{"compound": "SrTiO3 (amorphous)", "system": "reaction Ti-O + HF → Ti-F + H-O of one molecule with one Ti-O bond, at one 1.78 Å bond picked as typical, with the attacked Ti bonded to 4 O, and the leaving O to 1 Ti and 3 Sr at angles of 99°, 108° and 133° to the bond, in the product", "method": "r2SCAN+rVV10", "remark": "a learned potential made the glass; other bonds change too; the molecule splits at another bond first; the attacked bond doesn't fully break", "interatomic distance from the attacked Ti center to the leaving-group O [Å]": 1.95, "Ti–F_mol distance at the attacked Ti [Å]": 2.26, "distance between the attacking molecule's fluorine and the transferring hydrogen [Å]": 3.53, "interatomic distance between the departing O and the migrating H [Å]": 1.04}